DFT results

## palladium (Pd) (Fm-3m, #225), Cl interstitial, in equilibrium with Cl2 at 1 bar, compound phases excluded
RPBE on rescaled r2SCAN geometries results
remark: not checked against measurements; run without spin, though r2SCAN would give the crystal moments
log₁₀ solubility of Cl (Cl/host atomic ratio) at 100 °C: -50.8
log₁₀ solubility of Cl (Cl/host atomic ratio) at 400 °C: -30.3
log₁₀ solubility of Cl (Cl/host atomic ratio) at 800 °C: -20.8

## Mo (Im-3m), interstitial Cl, under 1 bar each of HCl and H2, if no compound forms
RPBE on rescaled r2SCAN geometries results
remark: not checked against measurements
log₁₀ solubility of Cl (Cl/host atomic ratio) at 100 °C: -102.1
log₁₀ solubility of Cl (Cl/host atomic ratio) at 400 °C: -58.7
log₁₀ solubility of Cl (Cl/host atomic ratio) at 800 °C: -38.5